First-principles data

| compound | case | theory | remark | result |
|---|---|---|---|---|
| Co(EtCp)2 adsorbed on Si-terminated CoSi2(111) precovered with 4.7 I per nm² | 1.49 nm² cell | rev-vdW-DF2 | this method missed its lab check on clean surfaces; includes a transfer of charge that depends on the cell, and is probably overstated | adsorption energy (negative if bound) -1.55 eV; change in adsorption energy from the clean surface (positive if weaker) 0.29 eV |
| HfCp2Cl2 adsorbed on hydroxylated monoclinic ZrO2(-111), with 4.5 bridging OH per nm² | coverage 0.75 per nm², intact | ωB97M-V//r2SCAN+rVV10 | not checked against measurements; partly dissociated, with a bond stretched by over 18%; at best metastable, as a reacted form is lower in r2SCAN+rVV10; a bond of the surface opens | adsorption energy (negative if bound) -1.92 eV |
| WF6 adsorbed on hydroxylated α-Al2O3(0001), with 5.1 terminal OH and 5.1 bridging OH per nm² | coverage 0.73 per nm², intact | RPBE-D3//r2SCAN+rVV10 | not checked against measurements; at best metastable, as a reacted form is lower in r2SCAN+rVV10 | adsorption energy (negative if bound) -0.59 eV |
| TDMAZ on clean Pt(111) | coverage 0.94 per nm², intact | r2SCAN+rVV10 | this method missed its lab check | adsorption energy (negative if bound) -4.35 eV |
| N2H4 adsorbed on Rh(111) precovered with 9.9 F per nm² | 1.01 nm² cell | RPBE//rev-vdW-DF2 | the same calculation in rev-vdW-DF2 missed its lab check on clean surfaces | adsorption energy (negative if bound) -2.45 eV; change in adsorption energy from the clean surface (positive if weaker) -1.85 eV |
| Si2Cl6* on PF3-precovered Ni-terminated δ-Ni2Si(100) (cell axes ordered b < a < c, 1.9 PF3 per nm²) | 1.05 nm² cell | r2SCAN+rVV10//rev-vdW-DF2 | the same calculation in rev-vdW-DF2 missed its lab check on clean surfaces | adsorption energy (negative if bound) -1.45 eV; change in adsorption energy from the clean surface (positive if weaker) -0.11 eV |
| MoF5 adsorbed on Si-terminated tetragonal MoSi2(112) precovered with 3.2 N(CH3)2 per nm² | 1.24 nm² cell | RPBE//rev-vdW-DF2 | the same calculation in rev-vdW-DF2 missed its lab check on clean surfaces; an adsorbed state may be short-lived; it may split as it lands | adsorption energy (negative if bound) -1.25 eV; change in adsorption energy from the clean surface (positive if weaker) 0.48 eV |
| SiH2I2 adsorbed on a free monolayer of WSe2 | coverage 0.66 per nm², intact | HSE06-D3//r2SCAN+rVV10 | not checked against measurements | adsorption energy (negative if bound) -0.85 eV |